Q: What does DFT (PBEsol) give for monoclinic ZnAl2SnN4 (Pm, #6) (ε_biax = +2% in the (001) plane, all other strains zero)?
A: The strain energy is 11.16 meV/atom and the avg. in-plane stress (+ = tension) is 7.747 GPa.

Q: What does r²SCAN+rVV10 give for triclinic Pb5GeO8 (P-1, #2) (+2% (001) biaxial strain)?
A: The strain energy is 5.347 meV/atom and the avg. in-plane stress (+ = tension) is 2.792 GPa.

Task: estimate the r²SCAN+D3(BJ)-ATM result for α-magnesium pyrovanadate (-3% strain along the [010] axis, no transverse cell relaxation).
Answer: strain energy 6.147 meV/atom and uniaxial stress (tension positive) -5.744 GPa

Q: What does PET-OMat-S (machine-learned potential) give for tetragonal Hf4MnCu (P4/mmm, #123) (+1% strain along the [100] axis, no transverse cell relaxation)?
A: The strain energy is 1.105 meV/atom and the uniaxial stress (tension positive) is 1.959 GPa.

Task: estimate the r²SCAN+D3(BJ) result for SnGe2SSe5 (Cm) (+1.6% biaxial strain in the (001) plane).
Answer: strain energy 5.618 meV/atom and avg. in-plane stress (+ = tension) 2.367 GPa

Task: estimate the r2SCAN meta-GGA result for In2Al4P3Sb3 (P3m1) (-3% biaxial strain in the (0001) plane, other dimensions held).
Answer: strain energy 23.89 meV/atom and avg. in-plane stress (+ = tension) -5.023 GPa

Q: What does PET-OMat-S (machine-learned potential) give for orthorhombic ZnSiO3 (zinc metasilicate) (Ibam, #72) (+2% strain along the [001] axis, no transverse cell relaxation)?
A: The strain energy is 5.093 meV/atom and the uniaxial stress (tension positive) is 5.641 GPa.

Q: What does Hartree-Fock give for CdHg3Zn4Se8 (P3m1) (-1.6% biaxial strain in the (10-10) plane)?
A: The strain energy is 4.251 meV/atom and the avg. in-plane stress (+ = tension) is -1.518 GPa.

Task: estimate the DFT (PBEsol) result for rhombohedral Sn5STe4 (R3m, #160) (ε_biax = +3% in the (11-20) plane, all other strains zero).
Answer: strain energy 12.95 meV/atom and avg. in-plane stress (+ = tension) 2.202 GPa

Task: estimate the PET-OMat-S (machine-learned potential) result for cubic AgCd (Pm-3m, #221) (ε_biax = +2.25% in the (001) plane, all other strains zero).
Answer: strain energy 8.332 meV/atom and avg. in-plane stress (+ = tension) 2.870 GPa

Task: estimate the LAK result for stannite-type CZGS (sheared by +4.5% between the [001] and [100] axes).
Answer: strain energy 6.313 meV/atom and shear stress 2.284 GPa

Task: estimate the PBEsol+D3(BJ) result for CdI2-type SiS2 (P-3m1) (+4.5% shear strain between [0001] and [1-100]).
Answer: strain energy 1.991 meV/atom and shear stress 0.781 GPa

Task: estimate the SevenNet-l3i5 (machine-learned potential) result for tetragonal Hf3ZrO8 (P-4m2, #115) (-2% (001) biaxial strain).
Answer: strain energy 15.69 meV/atom and avg. in-plane stress (+ = tension) -11.15 GPa

Task: estimate the SevenNet-l3i5 (machine-learned potential) result for BaSr2AlO4F (I4/mcm) (-2.4% biaxial strain in the (110) plane).
Answer: strain energy 10.61 meV/atom and avg. in-plane stress (+ = tension) -4.799 GPa

Task: estimate the r2SCAN meta-GGA result for rhombohedral Cd7STe6 (R3m, #160) (ε_biax = +1% in the (0001) plane, all other strains zero).
Answer: strain energy 1.584 meV/atom and avg. in-plane stress (+ = tension) 0.931 GPa

Task: estimate the EAM (force field) result for orthorhombic Ta3W13 (Amm2, #38) (uniaxial [010] strain of -1%).
Answer: strain energy 1.839 meV/atom and uniaxial stress (tension positive) -3.637 GPa